Relaxed structures from a DFT study of a free-standing 1.28 nm diameter [001] nanowire of TiSi2 (Fddd); with a the shortest axis and c the longest, 78 atoms per repeat

They can include metastable forms, forms that only their symmetry keeps from distorting, and reference structures, such as a clean host or a free molecule. Many lattices were held, and may come from another functional.

A wire (52 Si and 26 Ti atoms), relaxed in PBEsol:
78
Lattice="8.5245 0 0 0 23.9 0 0 -11.95 20.698" pbc="T F F"
Si 1.855 5.099 4.14
Ti 8.478 6.585 4.739
Ti 6.318 4.419 4.787
Si 4.056 5.32 5.288
Si 2.121 3.054 5.384
Si 2.049 7.705 5.382
Si 0.03 4.302 5.895
Si 6.307 6.563 6.095
Si 8.447 8.898 6.161
Si 6.832 2.46 6.27
Ti 2.363 0.932 6.718
Ti 4.169 7.825 6.74
Ti 2.076 10.039 6.683
Ti 4.323 3.032 6.796
Ti 2.071 5.43 6.794
Si 8.466 6.653 7.388
Si 6.294 4.464 7.456
Si 6.356 9.02 7.482
Si 0.188 1.583 7.669
Si 0.094 11.231 7.674
Si 4.258 10.306 7.971
Si 2.174 3.12 8.095
Si 4.198 5.484 8.115
Si 2.085 7.784 8.093
Si 4.372 0.705 8.195
Ti 6.449 1.998 8.781
Ti 8.52 4.193 8.787
Ti 6.374 6.645 8.808
Ti 8.463 8.881 8.836
Ti 6.411 11.267 8.955
Si 2.069 10.231 9.268
Si 2.227 0.894 9.357
Si 4.271 3.118 9.428
Si 4.243 7.918 9.378
Si 2.096 5.457 9.473
Si 6.385 4.25 10.174
Si 8.52 6.576 10.178
Si 6.372 8.964 10.219
Si 0.037 11.197 10.232
Si 0.037 1.847 10.255
Ti 4.265 10.173 10.705
Ti 4.251 0.834 10.841
Ti 4.245 5.497 10.813
Ti 2.127 7.838 10.8
Ti 2.149 3.138 10.853
Si 6.43 1.9 11.528
Si 8.511 4.27 11.505
Si 6.424 6.644 11.487
Si 8.516 8.993 11.494
Si 1.94 0.649 11.829
Si 6.234 11.317 11.764
Si 4.303 3.224 12.115
Si 4.323 7.872 12.137
Si 2.088 5.452 12.207
Si 2.141 10.143 12.159
Ti 8.453 11.234 12.838
Ti 0.033 1.912 12.871
Ti 6.401 4.32 12.866
Ti 8.514 6.625 12.971
Ti 6.482 8.963 12.96
Si 4.233 1.226 13.35
Si 2.216 7.941 13.366
Si 4.376 10.289 13.37
Si 4.169 5.52 13.488
Si 2.161 3.088 13.619
Si 6.244 6.528 14.103
Si 0.048 4.131 14.204
Si 0.051 9.207 14.328
Si 6.622 2.202 14.453
Ti 2.277 10.253 14.684
Ti 4.342 3.23 14.876
Ti 2.061 5.593 14.912
Ti 4.279 7.919 14.874
Si 6.491 4.398 15.605
Si 6.763 8.247 15.648
Si 1.77 8.017 15.709
Si 8.236 6.248 15.754
Si 4.353 5.563 15.995

A wire (52 Si and 26 Ti atoms), relaxed in r2SCAN:
78
Lattice="8.5245 0 0 0 23.9 0 0 -11.95 20.698" pbc="T F F"
Si 1.911 5.148 4.067
Ti 8.508 6.601 4.709
Ti 6.349 4.401 4.764
Si 4.051 5.224 5.217
Si 2.212 3.094 5.275
Si 2.041 7.764 5.399
Si 0.111 4.282 5.802
Si 6.327 6.539 6.062
Si 8.462 8.933 6.142
Si 6.914 2.493 6.296
Ti 2.363 0.956 6.633
Ti 4.191 7.814 6.746
Ti 2.1 10.075 6.672
Ti 4.347 2.991 6.798
Ti 2.097 5.443 6.769
Si 6.278 4.477 7.429
Si 8.479 6.68 7.354
Si 6.366 9.019 7.482
Si 0.182 1.497 7.684
Si 0.182 11.313 7.756
Si 2.153 3.123 8.031
Si 4.293 10.34 7.96
Si 4.405 0.552 8.108
Si 4.204 5.444 8.147
Si 2.101 7.789 8.098
Ti 6.438 1.939 8.778
Ti 8.516 4.196 8.768
Ti 6.39 6.627 8.809
Ti 8.474 8.9 8.828
Ti 6.456 11.273 8.994
Si 2.318 0.935 9.194
Si 2.099 10.282 9.237
Si 4.269 3.092 9.432
Si 4.258 7.907 9.389
Si 2.105 5.429 9.492
Si 8.511 1.907 10.223
Si 6.398 4.174 10.215
Si 0.006 6.57 10.193
Si 6.381 8.93 10.231
Si 0.13 11.25 10.235
Ti 4.278 10.162 10.714
Ti 4.226 0.787 10.798
Ti 4.264 5.44 10.846
Ti 2.136 7.848 10.82
Ti 2.166 3.026 10.92
Si 1.559 0.27 11.325
Si 0.003 4.283 11.526
Si 6.438 6.626 11.51
Si 0.003 9.045 11.482
Si 6.472 1.741 11.557
Si 6.141 11.39 11.878
Si 4.385 3.014 12.212
Si 2.119 5.433 12.234
Si 4.336 7.855 12.175
Si 2.162 10.153 12.198
Ti 8.437 11.283 12.806
Ti 0.157 1.905 12.88
Ti 6.395 4.259 12.913
Si 2.873 1.203 13.029
Ti 0.013 6.62 12.996
Ti 6.496 8.988 12.961
Si 2.23 7.988 13.398
Si 4.39 10.352 13.385
Si 4.205 5.535 13.528
Si 2.18 3.352 13.694
Si 6.27 6.527 14.127
Si 0.047 4.1 14.31
Si 0.054 9.287 14.368
Si 6.872 2.367 14.718
Ti 2.297 10.321 14.704
Ti 4.427 3.255 14.929
Ti 4.307 7.904 14.906
Ti 2.051 5.653 14.954
Si 6.5 4.51 15.743
Si 1.79 8.089 15.732
Si 6.801 8.26 15.652
Si 8.219 6.275 15.8
Si 4.326 5.541 16.077

A wire (52 Si and 26 Ti atoms, net moment 0.6 μB), relaxed in r2SCAN:
78
Lattice="8.5245 0 0 0 23.9 0 0 -11.95 20.698" pbc="T F F"
Si 1.918 5.175 4.052
Ti 8.511 6.603 4.714
Ti 6.354 4.41 4.76
Si 4.043 5.196 5.209
Si 2.243 3.127 5.26
Si 2.047 7.764 5.392
Si 0.124 4.269 5.785
Si 6.337 6.536 6.072
Si 8.462 8.931 6.14
Si 6.911 2.496 6.285
Ti 2.375 0.94 6.639
Ti 4.192 7.808 6.743
Ti 2.104 10.074 6.674
Ti 4.34 2.98 6.804
Ti 2.095 5.447 6.769
Si 6.275 4.474 7.429
Si 8.481 6.685 7.357
Si 6.369 9.019 7.482
Si 0.193 1.558 7.678
Si 0.201 11.33 7.778
Si 2.157 3.125 8.045
Si 4.307 10.333 7.961
Si 4.411 0.537 8.126
Si 4.201 5.443 8.147
Si 2.101 7.789 8.096
Ti 6.436 1.94 8.774
Ti 8.516 4.197 8.763
Ti 6.39 6.625 8.811
Ti 8.476 8.905 8.825
Ti 6.468 11.264 9.012
Si 2.316 0.925 9.201
Si 2.108 10.286 9.242
Si 4.27 3.091 9.441
Si 4.254 7.907 9.383
Si 2.101 5.429 9.494
Si 8.507 1.903 10.226
Si 6.398 4.174 10.214
Si 0.003 6.571 10.196
Si 6.382 8.92 10.236
Si 0.158 11.261 10.238
Ti 4.281 10.162 10.715
Ti 4.228 0.784 10.804
Ti 4.257 5.437 10.844
Ti 2.132 7.849 10.817
Ti 2.164 3.025 10.922
Si 1.554 0.267 11.329
Si 0.001 4.279 11.525
Si 6.433 6.624 11.511
Si 8.516 9.051 11.482
Si 6.47 1.743 11.559
Si 6.12 11.399 11.906
Si 4.381 3.015 12.221
Si 2.112 5.431 12.234
Si 4.329 7.853 12.168
Si 2.161 10.152 12.178
Ti 8.454 11.294 12.814
Ti 0.158 1.905 12.884
Ti 6.395 4.262 12.91
Si 2.876 1.2 13.029
Ti 0.005 6.62 13.001
Ti 6.474 8.978 12.958
Si 2.225 7.982 13.398
Si 4.374 10.353 13.385
Si 4.195 5.527 13.524
Si 2.18 3.349 13.702
Si 6.256 6.513 14.137
Si 0.045 4.101 14.31
Si 0.068 9.228 14.332
Si 6.865 2.358 14.702
Ti 2.261 10.357 14.676
Ti 4.425 3.254 14.938
Ti 4.304 7.903 14.904
Ti 2.049 5.66 14.956
Si 6.797 8.258 15.644
Si 6.503 4.502 15.74
Si 1.798 8.105 15.736
Si 8.217 6.277 15.81
Si 4.328 5.546 16.069
